{"formula": "AsFe2SbO6", "sg": "R3m", "xc": "MACE-MPA-0 (machine-learned potential)", "remark": "not the ground state", "elastic stiffness constant C11 [GPa]": 165.9, "elastic stiffness constant C12 [GPa]": 107.9, "elastic stiffness constant C13 [GPa]": 33.25, "elastic stiffness constant C33 [GPa]": 98.62, "elastic stiffness constant C44 [GPa]": -13.96}